Q: What does LAK give for P1 Sb1 Sn1 Sr2 (Cm)?
A: The electron effective mass is 0.41 m_e.

Q: What does revTPSS give for a Ta-on-Ge substitution in stannite-type Cu2HgGeS4 (substitution level 1/4) (remark: doubtful)?
A: The M_tot per cell is 0.333 Bohr magnetons and the max. atomic spin moment ms is 0.138 Bohr magnetons.

Q: What does r2SCAN meta-GGA give for Ba2 Ga6 Pd1 Pt1 (R-3m)?
A: The lattice constant a is 6.584 Å and the c is 17.91 Å.

Q: What does HISS give for a neutral Nb-on-Ir antisite in Ir2 Nb3 Ti3 (R32) (32 atoms/cell)?
A: The DOS within ~0.4 eV of EF is 0.635 states/eV per atom.

Q: What does r2SCAN meta-GGA give for Au1 Cu1 Sn2 (R-3)?
A: The average volume per atom is 20.8 Å^3/atom.

Task: estimate the PET-OMat-S (machine-learned potential) result for Sc5GeTe4 (I4/m).
Answer: average volume per atom 24.9 Å^3/atom

Q: What does DFT (PBEsol) give for the (010) surface of MgCd2O3 (Cc) (10.4 Å film)?
A: The theoretical minimum direct band gap is 1.071 eV.

Task: estimate the DFT (PBEsol) result for a Ga-on-Ti substitution in Hf1 N2 O1 Ti1 (I4mm) (substitution level 1/5).
Answer: theoretical widest DOS gap near the Fermi level EF 1.458 eV and theoretical E_LUMO − E_HOMO 0.000 eV

Q: What does DFT (PBEsol) give for a N-on-C substitution (site 6 of 7) in C7 Hf3 Ta4 (Cm) (substitution level 1/21)?
A: The DOS within ~0.4 eV of EF is 0.268 states/eV per atom.

Q: What does PET-OMat-S (machine-learned potential) give for Al1 In3 Pt4 Ta4 (P-43m)?
A: The bulk modulus K is 165 GPa.

Q: What does r2SCAN+rVV10 give for the (100) surface of Mg2AgAlS4 (I-42m) (8.5 Å film)?
A: The theoretical energy gap is 1.94 eV.

Q: What does HSE06 hybrid DFT give for a neutral Rh vacancy (next to 6 Rh and 8 Sc) in In1 Rh5 Sc4 (P4/mmm) (40-atom simulation cell, with respect to the elemental phases) (remark: doubtful: it includes the strain energy of another functional's geometry)?
A: The formation enthalpy is 3.18 eV.